First-principles data

| Crystal | System | Theory | Remark | Result |
|---|---|---|---|---|
| the aqueous equilibrium [SbF2(OH)(H2O)2] + HF ⇌ [SbF3(H2O)2] + H2O | - | LC-ωPBE-D3(BJ)/SMD//B3LYP-D4 with no outer waters | not checked against measurements, and ωB97M-V/SMD's mean absolute error on binding constants is 8.1 log units | log10(K_eq) at T = 25 °C 6.2 |
| bare NiAl(110) | N atom (bonded to 2 C and Si) of intact adsorbed SiH3(NiPr2), coverage 1.08 per nm² | r2SCAN ΔSCF on r2SCAN+rVV10 geometries | not checked against measurements; partly dissociated, with a bond stretched by over 18% | N 1s core-level shift with respect to gaseous SiH3(NiPr2) (its N bound to 2 C and Si) after addition of the adsorbate-free surface work function -0.78 eV; initial-state part of the N 1s shift (relative to N bonded to 2 C and Si in gaseous SiH3(NiPr2), after adding the adsorbate-free surface's work function) 1.48 eV; final-state (screening) part of the N 1s shift (relative to N bonded to 2 C and Si in gaseous SiH3(NiPr2), after adding the adsorbate-free surface's work function) -2.26 eV |